Within PBEsol+U, V2MoO8 (#35) (uniaxial [100] strain of +0.75%) is found to have a hole effective mass (harmonic mean over directions) of 1.937 m_e, a strain energy per atom of 0.571 meV per atom and a uniaxial stress (tension positive) of 1.923 GPa.
Ta4Mo3 (C2/m) (-1% biaxial strain in the (001) plane) was studied in SOGGA11, where its mean atomic volume equals 17 Å^3/atom.
Within r2SCAN meta-GGA, Hg3AsCl3 (Pm) is found to have an average of the 4 shortest interatomic distances from the Hg site of 2.726 angstrom.
Within r2SCAN meta-GGA, Ta3Nb4Ru6 (#166) is found to have a density of electronic states g(E) within roughly 0.4 eV on either side of the Fermi level of 0.970 states/eV per atom.